Computed values

With GFN1-xTB (tight binding), we obtain for a sheet of C (+4% uniaxial strain in its plane, at right angles to a shortest lattice vector) a wavenumber of the lowest-lying optical phonon at the Brillouin zone centre (negative if imaginary) of 781.4 cm-1.
Calculations on SrBaZr2O6 (Fm-3m) with rigid-ion Morse (force field) yield a wavenumber of the lowest-lying optical phonon at the Brillouin zone centre (negative if imaginary) of -67.96 cm-1.
With SevenNet-l3i5 (machine-learned potential), we obtain for C40 WSi₂ a wavenumber of the lowest-lying optical phonon at the Brillouin zone centre (negative if imaginary) of 86.94 cm-1.
With PBE, we obtain for GaAl₃S₆ (#146) (+0.8% biaxial strain in the (0001) plane) a wavenumber of the lowest-lying optical phonon at the Brillouin zone centre (negative if imaginary) of 107.0 cm-1, a direction-averaged optical dielectric constant of 8.079, a static refractive index n(0) averaged over directions of 2.842 and a refractive index difference ne − no of 0.034.
Calculations on zinc-blende HgTe (+1.6% uniaxial strain along [001]) with r²SCAN yield a wavenumber of the lowest-lying optical phonon at the Brillouin zone centre (negative if imaginary) of 100.4 cm-1.
With GFN1-xTB (tight binding), we obtain for a freestanding sheet of MoSSe (+1.2% biaxial strain in its plane) a wavenumber of the lowest-lying optical phonon at the Brillouin zone centre (negative if imaginary) of 94.76 cm-1.
Calculations on InSnTe2 (P4/mmm) (+1% biaxial strain in the (001) plane) with r²SCAN yield a wavenumber of the lowest-lying optical phonon at the Brillouin zone centre (negative if imaginary) of 16.29 cm-1.
Calculations on Cd₂SeS (#115) (+1.5% biaxial strain in the (001) plane, other dimensions held) with Stillinger-Weber (force field) yield a wavenumber of the lowest-lying optical phonon at the Brillouin zone centre (negative if imaginary) of 116.3 cm-1.